Calculated properties

Crystal	Space group	Functional	E_f [eV/atom]
triclinic Sr2Co3O8	P-1	r²SCAN+U	-1.7